Computed values

| Crystal | Case | Theory | Remark | Result |
|---|---|---|---|---|
| reaction SiHCl3* → SiHCl2* + Cl* on Si-terminated Mo3Si(110) precovered with 3.0 CO per nm² | A = 1.35 nm² | r2SCAN+rVV10//rev-vdW-DF2 | the same calculation in rev-vdW-DF2 missed its lab check on clean surfaces' barriers; any barrier to entering the layer is left out; DFT didn't follow the whole path | transition-state energy relative to the gas-phase reactant -0.47 eV |
| the gas-phase ligand exchange Ta((CH3)3CN)(N(CH3)2)3 + SiH2Cl2 → Ta((CH3)3CN)(N(CH3)2)2Cl + SiH2ClN(CH3)2 | - | transition-state theory with Eckart tunneling on PBE0-D3(BJ)//ωB97X-D3(BJ) | not checked against measurements; overstated, as the saddle lies below the reactants | log10 rate constant (cm3 molecule-1 s-1, 100 °C, high-P limit) -16.2; log10 rate constant (cm3 molecule-1 s-1, 200 °C, high-P limit) -16.3; log10 rate constant (cm3 molecule-1 s-1, 300 °C, high-P limit) -16.3; log10 rate constant (cm3 molecule-1 s-1, 400 °C, high-P limit) -16.3 |
| Hf single atom on defective free-standing 1H-WSe2 monolayer with a four-atom vacancy (1 W + 3 neighbouring Se) cut from the upper side | - | rev-vdW-DF2 on r2SCAN+rVV10 geometries | the same calculation in r2SCAN+rVV10 missed its lab check | Eb at the lowest-energy site, relative to the free atom (positive = bound) 8.20 eV; energy of the most strongly bound site measured from the adatom state on the pristine sheet -6.56 eV |
| GeCl4 adsorbed on Si(111), with one H on each top Si atom | coverage 0.87 per nm², intact | HSE06-D3//r2SCAN+rVV10 | not checked against measurements | adsorption energy, defined as E(adsorbate/surface) − E(surface) − E(free adsorbate) -0.43 eV |